{"formula": "α-cristobalite SiO2(101) slab bearing 4.9 single silanols (≡Si-OH) per square nanometer of surface", "case": "band of the O-H stretch of weakly hydrogen-bonded OH bonded to Si (the lower in wavenumber of 2 such; 2 modes per cell) at the reacting site before the step O-HfCl3* + Me2NNH2 → O-HfCl2(NHNMe2)* + HCl (earlier: HfCl4 binds at O-H and loses Cl as HCl), cell area 1.6 nm²", "xc": "r2SCAN+rVV10", "remark": "such values missed their lab check in r2SCAN+rVV10", "lowest harmonic normal-mode frequency within the band [cm^-1]": 3705, "maximum harmonic wavenumber among the band's modes [cm^-1]": 3721}